| formula | symmetry | functional | remark | transverse wave speed cT in a polycrystalline solid [km/s] | Debye temperature ΘD from the average sound velocity [K] |
|---|---|---|---|---|---|
| Au3Li2Rb | P-3m1 | DFT-PBE | - | 1.221 | 141.2 |
| Pd4Se3O | I-42m | MACE-MPA-0 (machine-learned potential) | - | 1.387 | 175.3 |
| ZrTaWMoAl12 | Pmm2 | MACE-MPA-0 (machine-learned potential) | - | 3.925 | 521.7 |
| IrSbS | Pmn21 | DFT (LDA) | - | 2.869 | 357.7 |
| OsRu3GeSn3 | P1 | MACE-MPA-0 (machine-learned potential) | - | 2.547 | 331.2 |
| ordered Zn0.5Cd0.5S0.25Se0.25Te0.5 | Pmm2 | DFT-PBE | - | 1.881 | 205.1 |
| BaNbSbO6 | P312 | DFT-PBE | - | 2.596 | 341.8 |
| MnCdV2O7 | C2 | PET-OMat-S (machine-learned potential) | not the ground state | 2.505 | 347.0 |